SiHMe3 adsorbed on α-quartz SiO2(0001) with 9.7 geminal silanols per nm², coverage 0.70 per nm², intact by r2SCAN+rVV10 (remark: this method missed its lab check) -> ΔE_ads (negative means binding) -0.40 eV